{"compound": "Sc₅CuSe₆S₂", "space_group": "R3m, rhombohedral", "method": "DFT (PBEsol)", "reciprocal of the direction-averaged inverse hole effective mass [m0]": 0.950, "E_mix (ref. Sc₅CuS₈ and Sc₅CuSe₈, both F-43m) [meV/atom]": 2.157}